{"compound": "Sb2Se", "space_group": "P21/m", "method": "r²SCAN+rVV10", "Fermi-level DOS including spin-orbit effects [per eV per atom]": 0.05}
{"compound": "Sc3Au2Al3", "space_group": "P-62m, #189", "method": "r2SCAN", "Fermi-level DOS including spin-orbit effects [per eV per atom]": 0.51}
{"compound": "ScPd4Au", "space_group": "Cmmm, #65", "method": "r2SCAN", "Fermi-level DOS including spin-orbit effects [per eV per atom]": 0.29}
{"compound": "Y4HfAs5", "space_group": "I4/m, #87", "method": "r2SCAN", "Fermi-level DOS including spin-orbit effects [per eV per atom]": 0.20}
{"compound": "CuScSn2Se5", "space_group": "Cmc2_1, #36", "method": "r²SCAN+rVV10", "Fermi-level DOS including spin-orbit effects [per eV per atom]": 0.51}
{"compound": "Ba3Mg4Sn4", "space_group": "Immm, #71", "method": "r2SCAN", "Fermi-level DOS including spin-orbit effects [per eV per atom]": 0.12}
{"compound": "Hf6IrN", "space_group": "P-1", "method": "r2SCAN", "Fermi-level DOS including spin-orbit effects [per eV per atom]": 0.46, "E_coh with spin-orbit coupling [eV/atom]": 6.66}
{"compound": "Mg2Pd3Sb", "space_group": "P-3m1, #164", "method": "r2SCAN", "Fermi-level DOS including spin-orbit effects [per eV per atom]": 0.34}
{"compound": "BaAg2Sn3", "space_group": "P6/mmm, #191", "method": "r2SCAN", "Fermi-level DOS including spin-orbit effects [per eV per atom]": 0.39}
{"compound": "HfGa2Al", "space_group": "I-4m2", "method": "r2SCAN", "Fermi-level DOS including spin-orbit effects [per eV per atom]": 0.25}
{"compound": "Ba2AuHfTe5", "space_group": "Cmc21", "method": "r²SCAN+rVV10", "Fermi-level DOS including spin-orbit effects [per eV per atom]": 0.27}
{"compound": "AcInBi2", "space_group": "P4/mmm, #123", "method": "r²SCAN+rVV10", "Fermi-level DOS including spin-orbit effects [per eV per atom]": 0.47}
{"compound": "BiPaV2O8", "space_group": "I-4m2", "method": "r2SCAN", "Fermi-level DOS including spin-orbit effects [per eV per atom]": 0.12}
{"compound": "Cu3Al4PaO12", "space_group": "Im-3", "method": "r2SCAN", "Fermi-level DOS including spin-orbit effects [per eV per atom]": 0.64}
{"compound": "NbSn2", "space_group": "Fddd", "method": "r2SCAN", "Fermi-level DOS including spin-orbit effects [per eV per atom]": 0.53}
{"compound": "SmIrSi3", "space_group": "I4mm, #107", "method": "r2SCAN", "Fermi-level DOS including spin-orbit effects [per eV per atom]": 0.26}